DFT results

Calculations on holes in Sr2MgMoO6 (I4/m) with r²SCAN+SOC yield a Seebeck coefficient at 900 K (doping 1e+18 per cm³) of 849 μV/K, a Seebeck coefficient at 900 K (doping 1e+19 per cm³) of 650 μV/K, a Seebeck coefficient at 900 K (doping 1e+20 per cm³) of 452 μV/K and a Seebeck coefficient at 900 K (doping 1e+21 per cm³) of 255 μV/K.